Zr2WN3 [P-3m1, #164]; PET-OMat-S (machine-learned potential); formation enthalpy: -1.18 eV per atom
YZrN2 [P4/mmm, #123]; LDA; mean density of states in a window of roughly ±0.2 eV centred on E_F: 0.216 states/eV per atom; mean Fermi speed: 8.964 10⁵ m/s
nitrosyl fluoride (NOF) [P212121, #19], at 1.5 GPa; rVV10 (remark: doubtful: the cells may differ in a second way, such as a distortion that only some of them made, so their differences needn't come from the stated change; without LO-TO splitting); ω_max(Γ): 2046 1/cm
Cd3Hg2Se5 [I-4m2, #119], +2% uniaxial strain along [100], other dimensions held; PBEsol; lowest zone-center optical phonon frequency (negative if imaginary): 22.45 1/cm
TlSbF6 [C2/m], +1% biaxial strain in the (001) plane; sX-LDA; calculated minimum direct energy gap: 5.021 eV
NaICl [P1, #1]; PBEsol; bulk elastic modulus: 13 GPa
PbTiSe3 [P-1]; PBEsol; bulk elastic modulus: 36 GPa
AlBNP [Pmc21, #26], +1.5% biaxial strain in the (100) plane; GW (G0W0 from r2SCAN) (remark: doubtful: the pseudopotential, basis or grid may have caused an error); calculated band gap E_g: 1.73 eV
TiAu2Ga [P63/mmc, #194], on the lattice of TiPt2Ga; HSE06; mean density of states in a window of roughly ±0.2 eV centred on E_F: 0.505 states/eV per atom
Al3P2Sb [P3m1], -0.8% uniaxial strain along [11-20]; PET-OMAD-S+D3(BJ) (machine-learned potential); V/N: 22.3 Å^3/atom
AuCuIn2Se4 [I-4, #82]; HSE06; V/N: 26.1 Å^3/atom
LaCaNi4In2 [P-6m2, #187]; r2SCAN+rVV10+SOC; V/N: 19.5 Å^3/atom
LaScCu2O2Te2 [P4mm, #99]; r2SCAN; mass per unit volume: 6.630 g/cm^3; ⟨d_NN⟩: 2.424 angstrom; unit cell dimension a: 3.984 angstrom; cell parameter along the c axis: 9.437 angstrom; mean La-site bond distance (CN = 4): 2.387 angstrom
Ti4MoWC4 [Pm, #6]; r2SCAN+rVV10; mean density of states in a window of roughly ±0.2 eV centred on E_F: 0.275 states/eV per atom
Mo2CoB2 [Immm, #71], +1% biaxial strain in the (001) plane; BEEF-vdW; calculated band gap E_g: 0.00 eV
HfTaCoNi [Amm2]; r2SCAN+rVV10; formation enthalpy: -0.30 eV per atom
KCl2 [I4/mmm, #139], on the lattice of RbCl2; DD-RSH-CAM; calculated minimum direct energy gap: 7.182 eV
GaSbNAs [Pmn21, #31]; HSE06; V/N: 19.6 Å^3/atom
delafossite PdCoO2 [R-3m, #166], at 7.5 GPa; PBEsol; V/N: 9.8 Å^3/atom
LuHOSe [P21/m, #11]; MACE-MPA-0+D3(BJ) (machine-learned potential); lowest zone-center optical phonon frequency (negative if imaginary): 65.51 1/cm
TiGeAs [I4mm]; PET-OMat-S (machine-learned potential) (remark: without LO-TO splitting); ω_max(Γ): 234 1/cm
KAu2PSe4 [I222], at 6 GPa; r2SCAN; V/N: 23.4 Å^3/atom
Ti2SnN [R3m, #160]; r2SCAN+D3(BJ); mean density of states in a window of roughly ±0.2 eV centred on E_F: 0.544 states/eV per atom; mean Fermi speed: 3.971 10⁵ m/s; free-carrier plasma energy averaged over all directions: 4.569 eV; basal-plane Drude plasma energy ħω_p: 5.266 eV; unscreened plasma frequency along c: 2.678 eV; direction-averaged ρλ: 12.51 10⁻¹⁶ Ω m²
WSnMo2S8 [P-6m2]; PBEsol+DMFT; long-time d-shell moment in the paramagnet (maximum over sites): 0.000 μ_B; largest instantaneous d-shell magnetic moment: 1.738 μ_B
Ca2PtH4 [I4/mmm]; BEEF-vdW (remark: without LO-TO splitting); ω_max(Γ): 2007 1/cm
CdLa3Y2 [P4/mmm, #123]; PBEsol; mean density of states in a window of roughly ±0.2 eV centred on E_F: 1.401 states/eV per atom; free-carrier plasma energy averaged over all directions: 3.251 eV; basal-plane Drude plasma energy ħω_p: 3.654 eV; unscreened plasma frequency along c: 2.239 eV; direction-averaged ρλ: 16.06 10⁻¹⁶ Ω m²; ab-plane ρ × λ: 13.07 10⁻¹⁶ Ω m²
HfZrMoPt [P4mm]; WC; mean density of states in a window of roughly ±0.2 eV centred on E_F: 0.688 states/eV per atom; mean Fermi speed: 3.840 10⁵ m/s
Ni2Ag2SnSb [P4mm, #99]; PBEsol (remark: without LO-TO splitting); ω_max(Γ): 206 1/cm
ZrTi3C4 [Pm-3m, #221]; PBEsol; mean density of states in a window of roughly ±0.2 eV centred on E_F: 0.147 states/eV per atom
HfPd2Ag [P4/mmm, #123]; PBEsol; V/N: 16.4 Å^3/atom
Cd2Hg2SSe3 [P3m1, #156]; MACE-MPA-0 (machine-learned potential); bulk elastic modulus: 41 GPa
Pb3SnS3Se [R3m]; HSE06; V/N: 26.7 Å^3/atom